Within rMS-RPBEl, the neutral point defect v_V (site 1 of 4) in cubic V15Pt in Pm-3m (32-atom supercell) is found to have a density of states within about 0.4 eV of the Fermi level of 1.228 states/eV per atom.